First-principles data

According to r2SCAN+rVV10, tetragonal (P42/nmc) ZrO2 with Sr on 3.12% of the cation sites and Nb on 6.25% of the cation sites (stress-free, one quasi-random Zr29Nb2SrO64 cell) has an average Bader charge of Nb of 2.84 e, an average Bader charge of Zr of 2.70 e, an average Bader charge of Sr of 1.59 e and an average Bader charge of O of -1.34 e.